DFT results

SbO2F (Cc), S-on-F substitution (S_F)
functional: r2SCAN with HSE06 band edges
remark: further charges may be stable
emission FWHM at 300 K for hole capture in charge state -1: 0.59 eV

anti-K2NiF4-type Ca4Sb2O, Sb vacancy (V_Sb)
functional: r2SCAN+rVV10 with HSE06 band edges
remark: further charges may be stable
ZPL energy for electron capture by the +2 charge state: 0.96 eV
dFC (electron capture, initial charge state +2): 0.36 eV
⟨ħω⟩ (e⁻ capture, initial q = +2): 28 meV
lower bound on the Huang–Rhys factor S for electron capture in charge state +2: 12.8
classical energy barrier to non-radiative electron capture by the defect in charge state +2: 0.25 eV
vertical emission energy for radiative electron capture by the +2 state: 0.60 eV

Cu2CdGeSe2S2 (Fmm2), interstitial H atom (H_i), optimal growth conditions for forming the defect
functional: r2SCAN with HSE06 band edges
defect formation energy at the valence band maximum (q = +1): 0.86 eV
defect formation energy at the valence band maximum (q = -1): 2.93 eV

Ag2TiO3 (silver metatitanate) (C2/c), (31-1) surface plane, top layer half a layer of O, then half a layer of O and Ag, from the bulk band edges
functional: HSE
electron affinity: 4.3 eV

MoFe2 Laves phase (P63/mmc), (0001) surface plane, top layer half a layer of Fe, then Mo
functional: r²SCAN
local moment on the iron atoms nearest the surface: 2.96 Bohr magnetons

SrMg9Ga3 (C2/m), (001) surface, ending in 2 Mg over 2 Mg and MgGa
functional: r²SCAN
work function: 3.6 eV

cubic boron monophosphide, Si-on-B substitution (Si_B)
functional: r2SCAN with HSE06 band edges
remark: further charges may be stable
(+1/0) CTL above the VBM: 1.91 eV
(+1/0) CTL below the CBM: 0.05 eV

3C-SiC (F-43m), B on Si's site next to O on C's site
functional: HSE
total spin moment for q = +1: 0 Bohr magnetons

Y2BiSb (R-3m), (10-11) surface, ending in half a plane of Sb over Y
functional: r2SCAN+rVV10
half the trace of the surface stress tensor (tensile positive): -0.1 N/m

HfNb2Te6 (C2/m)
functional: r2SCAN+rVV10
E_f: -0.6 eV per atom

GeVTe6 (C2/m), (201) surface plane, top layer half a layer of Te, then Te, Te, half a layer of Te and V, from the bulk band edges
functional: HSE
valence band maximum below the vacuum level: 4.8 eV

A15 Mo3Ir, (100) surface plane, top layer half a layer of Mo, then Mo2Ir
functional: r²SCAN
half the trace of the surface stress tensor (tensile positive): 3.1 N/m

La2O2(O2) (C2/m), C on O's site, site 4i at 0.43 0 0.57
functional: r2SCAN with HSE06 band edges
ZPL energy for electron capture by the +1 charge state: 2.80 eV
dFC (electron capture, initial charge state +1): 0.95 eV
⟨ħω⟩ (e⁻ capture, initial q = +1): 119 meV
classical energy barrier to non-radiative electron capture by the defect in charge state +1: 0.91 eV
vertical emission energy for radiative electron capture by the +1 state: 1.86 eV
PL FWHM (300 K, electron capture, initial charge +1): 0.80 eV

As2Te1.111Se1.889 (C2/m), random substitutional alloy
functional: r2SCAN+rVV10
E_f: -0.1 eV per atom

kagome iron monostannide, (0001) surface plane, top layer half a layer of Sn, then Fe3Sn
functional: r²SCAN
surface formation energy: 1.0 J m-2

Ca2V2O7(O2) (C2/c), neutral V vacancy, V-rich
functional: r²SCAN
formation energy of the unrelaxed defect: 17.22 eV
change in net magnetic moment: 1 Bohr magnetons